Simulation summary

We ran r2SCAN+rVV10 on CsTlO (space group F-43m) and found that its D<sub>calc</sub> is 7.09 g/cc and its cohesion energy is 3.04 eV per atom. We ran r2SCAN meta-GGA on Ca<sub>2</sub>MgPt<sub>3</sub> (space group R-3m) and found that its volume is 19.1 Å^3/atom. When Sr(ClO2)2 (space group C2/m) is calculated with r2SCAN+rVV10, the ε<sub>s</sub> is 6.4. When K<sub>3</sub>AsO<sub>3</sub> (space group P2<sub>1</sub>3) (temperature: 300) is calculated with r2SCAN meta-GGA, the r2SCAN Boltzmann-transport lattice thermal conductivity κ<sub>l</sub> along the best-conducting direction at 300 K is 0.71 W/mK, the directionally averaged lattice thermal conductivity κ<sub>l</sub> at 300 K for a monoisotopic composition (Peierls–Boltzmann equation, r2SCAN) is 0.71 W/mK, the Γ<sub>4ph</sub>/Γ<sub>total</sub> of heat-carrying phonons at 300 K (r2SCAN, BTE) is 25 % and the cutoff MFP giving half of the total lattice thermal conductivity at 300 K by the BTE with the r2SCAN meta-GGA is 8.0 nm. We ran r2SCAN meta-GGA on Ti2Re (space group P-3m1) and found that its D<sub>calc</sub> is 10.01 g/cc, its cohesion energy is 5.98 eV per atom and its DOS at E<sub>F</sub> is 0.85 per eV per atom. When SiAsCl (space group Pmn2<sub>1</sub>) is calculated with derived from perturbation theory for the dielectric response (r2SCAN), the in-plane optical anisotropy Δn is 0.197. When LiTaCoH5 (space group Imm2) is calculated with r2SCAN meta-GGA, the volume is 7.2 Å^3/atom. We ran G0W0@r2SCAN, before the exciton on RbBa2AgO4 (space group I4/mmm) and found that its theoretical E<sub>g</sub> (G0W0, no excitonic correction) is 3.76 eV. When Ca<sub>3</sub>Ir(CN)<sub>3</sub> (space group P6<sub>3</sub>/m) is calculated with r2SCAN meta-GGA, the magnetic moment per atom is 0.00 Bohr magnetons per atom. When ZrCl3 (phase not stated) is measured, the formation enthalpy is -178.6 kcal/mol (298 K). We ran r2SCAN+rVV10 on ZrCl<sub>3</sub> (space group C2/m) and found that its E<sub>f</sub> is -2.11 eV per atom. When Cs<sub>6</sub>Tl<sub>4</sub>Ca<sub>5</sub>Cl<sub>20</sub> (space group Imm2) is calculated with HSE06 hybrid DFT, the theoretical direct band gap is 4.23 eV. We ran vdW-DF3-opt2 on Li<sub>4</sub>CuH<sub>3</sub> (space group R-3m) and found that its E<sub>f</sub> is -0.34 eV per atom.